Simulation summary

Formula, Symmetry, Case, Theory, Ionization potential [eV]
O6 Sn1 Sr2 Ti1(1 0 0) surface, I4/m, 8.5 Å thin film, GGA-PBEsol, 5.88